Simulation summary

Si: silicon with 3 Si added, in charge state +2, structure 70ca5a
functional: PBEsol
energy from the start: -0.52 eV